With harmonic transition-state theory on RPBE//rev-vdW-DF2, we obtain for the reaction Ru(acac)3* → Ru(acac)2* + acac* on Al-terminated RuAl(100) precovered with 11.2 H per nm² (1.61 nm² cell, acac: acetylacetonate) (remark: may be too fast, as any rise to the separated fragments isn't counted) a log10 kf(200 °C) in s⁻¹ of 11.0, a log10 kf(300 °C) in s⁻¹ of 11.5 and a log10 kf(400 °C) in s⁻¹ of 11.9.

With DFT-r2SCAN, we obtain for an O atom (bonded to 3 In and 1 Ga; 3.97 Å from the defect) at an O vacancy holding two H (charge 0; as two H on metals; the missing O was bonded to 2 In and 1 Ga; nearest metals Ga at 1.9 Å, In at 2.0 Å, In at 2.1 Å, In at 3.4 Å and In at 3.8 Å) in amorphous InGaO_x (In/Ga = 2/1) (remark: not checked against measurements; a learned potential made the glass; the structure isn't a minimum in HSE06; includes a lasting rearrangement of the glass; with the core hole its sign may differ) an initial-state O 1s core-level binding energy shift relative to the O average in the defect-free film of 0.31 eV and an O 1s BE shift (initial state only, same atom, defective minus pristine) of 0.11 eV.

With RPBE//r2SCAN+rVV10, we obtain for the reaction O-H* + O-SiH(NMe2)2* → (O)2SiH(NMe2)* + HNMe2 (later ligand exchange; following O-H* + SiH(NMe2)3 → O-SiH(NMe2)2* + HNMe2; the grafted Si is bonded to one O of the surface) on hydroxylated monoclinic HfO2(-111), with 2.3 terminal OH and 2.3 bridging OH per nm² (1.31 nm² cell) (remark: not checked against measurements; other bonds change too; the by-product is still bonded) a reaction energy to the adsorbed products, before desorption of 0.92 eV.

Calculations on the reaction O-H* + O-Hf(C5H5)(NMe2)2* → (O)2Hf(C5H5)(NMe2)* + HNMe2 (later ligand exchange; following O-H* + HfCp(NMe2)3 → O-Hf(C5H5)(NMe2)2* + HNMe2; the grafted Hf is bonded to one O of the surface) on amorphous Ta2O5 with a surface OH density of 4.7 nm⁻² (A_cell = 1.27 nm²) with r2SCAN+rVV10 (remark: not checked against measurements; one patch of a glass that a learned potential made; the starting surface has a lower form) yield an energy of reaction including desorption of the gaseous product of 0.33 eV, a ΔE_rxn,sep at the best site found of -0.14 eV, a reaction energy to the adsorbed products, before desorption of -0.77 eV and an E_des of the gas-phase product of 1.10 eV.

With DFT-PBEsol, we obtain for the band of the Si-O stretch of O bonded to two Al and Si (mixed with the bend of OH bonded to two Al; skeletal bend at Si bonded to three C and O; one mode per cell) at the reacting site before the step O-SiMe3* + TiCl4 → O-TiCl3* + SiMe3Cl (earlier: SiMe3(NMe2) binds at O-H and loses NMe2 as HNMe2) on hydroxylated α-Al2O3(0001), with 15.3 bridging OH per nm² (1.4 nm² cell) (remark: not checked against measurements; rough, from few k-points) an IR band intensity per simulation cell (sum over both field directions parallel to the surface) of 110 km/mol.

Calculations on the F(i)–B(Ga) complex in GaN (defect charge 0, near-Cs geometry, strictly C1) with PBEsol at r2SCAN's lattice yield a bond length r(B–F) in the defect centre of 1.395 Å.

With HISS, we obtain for an O vacancy with added F near the interface of amorphous ZrO2 on amorphous Al2O3 (0.1 Å into the amorphous Al2O3 from interface 1) (remark: one site in one model; shallow levels aren't counted; the defect moves or rebonds away from this site; includes a wider rearrangement of the stack) a q(EF = E_VBM), a-ZrO2 of 3 e and an equilibrium defect charge in the n-type limit, EF = EC of amorphous ZrO2 of -1 e.

Calculations on an I atom (bonded to Co and Si of the surface) of reacted TiI4 (split into I3Ti (on Co and Si) and I (on Co and Si)) on uncovered (111) face of CoSi2 with a terminal silicon–cobalt–silicon trilayer (surface coverage 0.91 nm⁻²) with RPBE ΔSCF on r2SCAN+rVV10 geometries (remark: not checked against measurements; other products may be lower) yield a core-level I 3d5/2 binding-energy shift (relative to I bonded to Ti in gaseous titanium tetraiodide, after adding the adsorbate-free surface's work function) of -1.49 eV.